Simulation summary

r2SCAN+rVV10 run on rhombohedral Bi₂Se₃ (R3̄m), Si dopant on a Se site (SiSe), substitutional on Wyckoff letter c (multiplicity 6), bismuth coordination number 3, mean neighbour distance 2.85 Å finished: distance between Si and its nearest neighbor Se in the +4 charge state = 2.35 Å, distance of the Si atom from the lattice site, charge +4 = 2.21 Å, distance between Si and its nearest neighbor Se in the 0 charge state = 2.38 Å, distance of the Si atom from the lattice site, charge 0 = 0.45 Å, distance between Si and its nearest neighbor Bi in the -2 charge state = 2.77 Å, distance of the Si atom from the lattice site, charge -2 = 0.38 Å